Q: What does LDA give for germanium monoxide (GeO) (Pmn2_1, no. 31)?
A: The computed minimum vertical band gap is 1.751 eV.